Computed values

amorphous hydrogenated carbon (a-C:H) containing 36 at.% hydrogen (C96H54 model), reaction C=C + H2O → C(OH)-CH of one molecule with one C=C bond, at one 1.34 Å bond picked as typical, with the attacked C bonded to 1 H and 2 C, and the double bond's other C to 1 H and 2 C at angles of 119° and 121° to the bond, with the molecule beside it, before it reacts
functional: r²SCAN+rVV10
remark: the glass is a bond-switching model
distance from the attacked C to the double bond's other C: 1.34 Å
distance between the attacked C and the O of the molecule: 3.01 Å
separation of the migrating hydrogen from the molecule-derived oxygen: 0.97 Å
distance from the double bond's other C to the transferred H: 1.96 Å